According to ωB97M-V/SMD//B3LYP-D4 with 12 explicit outer waters, the aqueous-phase ligand exchange [Ce(C2H3O2)2(H2O)6]⁺ + C2H3O2⁻ → [Ce(C2H3O2)3(H2O)4] + 2 H2O (ligand, in any protonation state: acetate) (remark: this method missed its lab check; the method's mean absolute error on like measurements is 2.5 log units) has a lg K for complex formation at 25 °C of 0.9 and a Δ_rG⦵(25 °C) of -5.0 kJ mol⁻¹. According to ωB97M-V/C-PCM//B3LYP-D4 with no outer waters, the reaction [Ti(H2O)6]³⁺ + C2H4O7P2⁴⁻ = [Ti(C2H5O7P2)(OH)(H2O)3]⁻ + 2 H2O in water (ligand, in any protonation state: 1-hydroxyethane-1,1-diphosphonate) (remark: the same calculation in ωB97M-V/SMD missed its lab check) has a lg K for complex formation at 25 °C of 80.0. At the LC-ωPBE-D3(BJ)/SMD//B3LYP-D4 with no outer waters level, the aqueous-phase ligand exchange [Co(C5H7O2)(H2O)4]⁺ + C5H7O2⁻ → [Co(C5H7O2)2(H2O)2] + 2 H2O (ligand, in any protonation state: acetylacetonate) (remark: the same calculation in ωB97M-V/SMD missed its lab check; the method's mean absolute error on like measurements is 10.4 log units) shows a lg K for complex formation at 25 °C of 13.0. At the r2SCAN-D4/SMD//B3LYP-D4 with no outer waters level, the formation of [Y(C6H4O2)2(H2O)4]⁻ from [Y(C6H4O2)(H2O)7]⁺ and C6H4O2²⁻ in aqueous solution with release of 3 H2O (ligand, in any protonation state: catecholate) (remark: the same calculation in ωB97M-V/SMD missed its lab check; the method's mean absolute error on like measurements is 10.1 log units) shows a lg K for complex formation at 25 °C of 21.5. According to LC-ωPBE-D3(BJ)/SMD//B3LYP-D4 with no outer waters, the solution equilibrium [Mg(H2O)6]^2+ + C10H12N2O8^4- <=> [Mg(C10H12N2O8)(H2O)]^2- + 5 H2O (water as solvent) (ligand, in any protonation state: ethylenediaminetetraacetate) (remark: the same calculation in ωB97M-V/SMD missed its lab check; the method's mean absolute error on like measurements is 10.4 log units) has a lg K for complex formation at 25 °C of 37.7. At the ωB97M-V/C-PCM//B3LYP-D4 with no outer waters level, the reaction [SnCl(H2O)3]⁺ + Cl⁻ ⇌ [SnCl2(H2O)] + 2 H2O in aqueous solution (remark: the same calculation in ωB97M-V/SMD missed its lab check) shows a lg K for complex formation at 25 °C of 8.3. At the r2SCAN-D4/SMD//B3LYP-D4 with no outer waters level, the aqueous-phase substitution reaction [Au(NH2OH)(H2O)]⁺ + NH2OH → [Au(NH2OH)2]⁺ + H2O (ligand, in any protonation state: hydroxylamine) (remark: the same calculation in ωB97M-V/SMD missed its lab check; the method's mean absolute error on like measurements is 10.1 log units) shows a lg K for complex formation at 25 °C of 10.2. At the PBE0-D3(BJ)/SMD//B3LYP-D4 with 12 explicit outer waters level, the anation of [Ce(H2O)8]³⁺ by C3H5O3⁻ in aqueous medium to yield [Ce(C3H5O3)(H2O)7]²⁺ and H2O (ligand, in any protonation state: L-lactate) (remark: the same calculation in ωB97M-V/SMD missed its lab check; the method's mean absolute error on like measurements is 3.3 log units) shows a lg K for complex formation at 25 °C of 2.2. According to ωB97M-V/SMD//B3LYP-D4 with no outer waters, the solution equilibrium [Fe(H2O)6]^2+ + C10H12N2O8^4- <=> [Fe(C10H12N2O8)]^2- + 6 H2O (water as solvent) (ligand, in any protonation state: ethylenediaminetetraacetate) (remark: this method missed its lab check; the method's mean absolute error on like measurements is 9.3 log units) has a lg K for complex formation at 25 °C of 43.8 and a Δ_rG⦵(25 °C) of -250.1 kJ mol⁻¹. According to r2SCAN-D4/SMD//B3LYP-D4 with no outer waters, the reaction [Cr(H3SiO4)(H2O)5]²⁺ + H3SiO4⁻ ⇌ [Cr(H3SiO4)2(H2O)4]⁺ + H2O in aqueous solution (ligand, in any protonation state: silicate) (remark: the same calculation in ωB97M-V/SMD missed its lab check; the method's mean absolute error on like measurements is 10.1 log units) has a lg K for complex formation at 25 °C of 18.9. At the ωB97M-V/SMD//B3LYP-D4 with no outer waters level, ligand substitution in water (C6H4O2²⁻ + [V(H2O)6]³⁺ ⇌ [V(C6H4O2)(H2O)4]⁺ + 2 H2O) (ligand, in any protonation state: catecholate) (remark: this method missed its lab check; the method's mean absolute error on like measurements is 9.3 log units) shows a lg K for complex formation at 25 °C of 45.0 and a Δ_rG⦵(25 °C) of -256.9 kJ mol⁻¹. At the PBE0-D3(BJ)/SMD//B3LYP-D4 with no outer waters level, the aqueous equilibrium [Ba(H2O)9]²⁺ + C2H4NO2⁻ ⇌ [Ba(C2H4NO2)(H2O)8]⁺ + H2O (ligand, in any protonation state: glycinate) (remark: the same calculation in ωB97M-V/SMD missed its lab check; the method's mean absolute error on like measurements is 10.0 log units) shows a lg K for complex formation at 25 °C of 3.9.